Calculated properties

r2SCAN+rVV10 predicts that tricarbonyl(trimethylenemethane)ruthenium adsorbed on a full inhibitor layer of benzoic acid (bound by PhCOOH + OH* → C7H5O2* + H2O; 0.7 per nm²) on methylated amorphous SiO2 (a model of SiOCH), with 2.8 Si-CH3 and 1.4 OH per nm² (1.45 nm² cell) (remark: not checked against measurements; one patch of a glass that a learned potential made; the slab may have a lower form) has a molecular adsorption energy (negative if bound) of -0.60 eV.